{"formula": "elementary step MoF5* → MoF4* + F* on Zn-covered Mo(110) with 14.3 preadsorbed Zn atoms per nm²", "case": "1.12 nm² cell", "xc": "rev-vdW-DF2", "remark": "the barrier may be too high, as the path starts above the reactants' lowest state", "breaking Mo-F bond distance at the TS [angstrom]": 2.62, "imaginary frequency of the transition state (magnitude, rigid slab) [1/cm]": 62, "Bader charge on the adsorbate in the transition state (net) [e]": -1.32, "ZPE correction to E_a,fwd [eV]": -0.02}
{"formula": "MoF5* dissociation to MoF4* + F* on the (110) face of Si-terminated Mo3Si carrying 3.0 N(CH3)2 per nm²", "case": "1.35 nm² cell", "xc": "rev-vdW-DF2", "remark": "the layer rearranges into a higher form than its reference, and a lower one may exist", "breaking Mo-F bond distance at the TS [angstrom]": 2.77, "imaginary frequency of the transition state (magnitude, rigid slab) [1/cm]": 108, "Bader charge on the adsorbate in the transition state (net) [e]": -1.75, "ZPE correction to E_a,fwd [eV]": -0.01}